Simulation summary

Compound; Space group; Case; experiment; Method; Remark; Result
TaCu; P4/nmm; (110) surface, 7.9 Å film; -; DFT-r2SCAN; -; surface energy 2.35 J/m²
antifluorite dimagnesium germanide; No. 225; hafnium incorporated on the magnesium sublattice, 1 in every 16 substituted; -; DFT-PBEsol; -; substitution energy 0.78 eV
BaPtAuBiSb; P21/m; -; -; DFT-PBEsol; -; volume 25.6 Å³ per atom
BaAuAgGe₂; No. 119; (100) face, slab thickness = 9.1 Å; -; PET-MAD-S 1.6 (machine-learned potential); -; surface energy 0.77 J/m²
InAlGa₄PAs₅; No. 8; -; -; PET-OMat-S (machine-learned potential); -; formation energy -0.34 eV per atom
Sc4Ir7Ge6; Im-3m; Ag substituting for Ir (6-fold site), 14.3% Ag; -; DFT (LDA); -; density of states within about 0.4 eV of the Fermi level 0.421 states/eV per atom
Ag₇In₂Ga₂Sn; No. 65; platinum incorporated on the silver sublattice (next to 8 Ag and 4 Sn), 1 in every 14 substituted; -; HSE12s; -; density of states within about 0.4 eV of the Fermi level 0.273 states/eV per atom
V₃S₅; No. 2; hafnium incorporated on the vanadium sublattice (site 2 of 4), 1 in every 12 substituted; -; BEEF-vdW; doubtful: it includes the strain energy of another functional's geometry; substitution energy -1.50 eV
FePt₂; No. 139; (110) face, slab thickness = 9.6 Å; -; DFT-r2SCAN; -; "density of states within about 0.2 eV of the Fermi level 0.686 states/eV per atom; spin polarisation near the Fermi level -45.03 %; largest spin moment on one atom 3.514 μB"
CsRbK₂Cl₄; No. 10; neutral potassium-site vacancy (site 2 of 2), 32 atoms per supercell, pure elements as reference; -; DFT-PBEsol; -; formation energy 5.34 eV
Ti4Nb4Zn; I4/mmm; (100) surface, 14.0 Å film; -; DFT-PBEsol; -; surface energy 2.29 J/m²
Sc₂STe₂; No. 8; 2D slab, 1-layer-thick film; -; PET-OMat-S+D3(BJ) (machine-learned potential); -; formation energy -1.25 eV per atom
BaHfWN4; P21/m; (110) surface, 7.9 Å film; -; TPSS; -; calculated band gap 1.93 eV
InAl₄As₄Sb; No. 160; -; -; DFT-HSE06; -; volume 25.2 Å³ per atom
Tl2Cu2SnSe4; Fmm2; (110) surface, 8.0 Å film; -; DFT-r2SCAN; -; surface energy 0.18 J/m²
RbSbO2; C2/c; -; -; DFT-HSE06; -; "calculated widest gap near the Fermi level 3.289 eV; calculated gap between filled and empty levels 3.289 eV"
Ti₂Nb₃CN₄; No. 187; neutral carbon-site vacancy, supercell size: 40 atoms; -; rev-vdW-DF2; -; density of states within about 0.4 eV of the Fermi level 0.451 states/eV per atom
vanadia; No. 2; yttrium incorporated on the vanadium sublattice (5-fold site), 1 in every 8 substituted; V2O5 (phase not stated): optical gap 2.2 eV (undoped); r²SCAN+rVV10; -; "calculated widest gap near the Fermi level 0.716 eV; calculated gap between filled and empty levels 0.607 eV"
La2YPt2; P4/mbm; -; -; WC; -; density of states within about 0.4 eV of the Fermi level 0.980 states/eV per atom
LiRuBi2O6; R3; neutral Bi vacancy (site 1 of 2), 30-atom cell; -; DFT-HSE06; not the ground state; "net spin moment of the cell 6 μB; largest spin moment on one atom 1.840 μB"
BaSrMgSi₂O₇; No. 4; -; -; DFT-r2SCAN; -; formation energy -3.27 eV per atom
ScSe₂; -; 2D slab; -; DFT-HSE06; -; "calculated widest gap near the Fermi level 2.638 eV; calculated gap between filled and empty levels 2.638 eV"
Pd6Ag2B; Fm-3m; -; -; WC; -; density of states within about 0.2 eV of the Fermi level 0.423 states/eV per atom
Y₃ScAl₄; No. 123; zinc incorporated on the aluminum sublattice (8-fold site), 1 in every 16 substituted; -; DFT-r2SCAN; -; "lattice constant a 3.539 Å; lattice constant c 14.22 Å; mean distance from the doped site to its 8 nearest neighbours 3.084 Å; change in volume per atom -0.309 %"